Simulation summary

When benzotriazole adsorbed on amorphous SiO2 with 4.1 OH per nm² (adsorbed without dissociation, 0.69/nm²) is calculated with ωB97M-V//r²SCAN+rVV10 (remark: the same calculation in r2SCAN+rVV10 missed its lab check; one small patch, and a learned potential made the glass; the surface is metastable, as it has a lower form), the ΔE_ads (negative means binding) is -1.43 eV.